Computed values

| Compound | Case | Theory | Mean Rh-Cl bond length between added atoms and the substrate [Å] |
|---|---|---|---|
| fcc Rh(100) with a Cl coverage of 4.3 atoms/nm², randomly deposited and annealed | mean of 2 samples, 116 Å² surface cell | DFT (r2SCAN) | 2.51 |